Computed values

a mean-field microkinetic model on rev-vdW-DF2 (worse than guessing on published processes) predicts that the Ti(C6H6)2/SiCl4/H2 thermal ALD process for TiSi2 on Si-terminated C54 TiSi2(111) (doses: 10 Pa for 2 s then 100 Pa for 10 s then 100 Pa for 10 s, with 5 s purges) (remark: this model missed its lab check; the model has no sink for the precursor's carbon, so any that stays limits growth; saturation is unsure, as dense layers rebuild the surface; no growth of TiSi2, with solid SiC favoured; that may be false, as this functional puts deposition too far uphill) has a net Si growth per cycle (400 °C) of 0.0089 atoms/nm² and a net Ti growth per cycle (400 °C) of 0.00 atoms/nm².